DFT results

NbMo2 (Cmmm) | DFT (PBEsol) | speed of sound (longitudinal, polycrystalline) 6.274 km s⁻¹ | isotropic aggregate V_S 3.272 km s⁻¹ | Θ_D (elastic) 432.8 K
ordered Ge0.5Si3.5C (R3m), -3% (0001) biaxial strain | DFT (PBEsol) | out-of-plane strain ε_⊥ for the (0001) orientation 1.922 %